First-principles data

crystal  symmetry  functional  result
Pb4Pt  Ccce, no. 68  PET-OMat-S (machine-learned potential)  formation enthalpy -0.13 eV/atom
L12 FePd3  Pm-3m, no. 221  PET-OMat-S (machine-learned potential)  mean atomic volume 14.7 Å³/atom